At the DFT-LDA level, NbRuNiAl [P4mm] shows a theoretical band-gap energy of 0.0 eV.

According to DFT (PBEsol), TaSi3C4 [No. 156] (remark: doubtful) has a ρph(300 K) in the ab plane of 164.2 μΩ cm, a phonon contribution to the c-axis resistivity at 300 K of 953.5 μΩ cm, an e-ph coupling constant of 0.917 and a 300 K electron mean free path of 1.373 nm.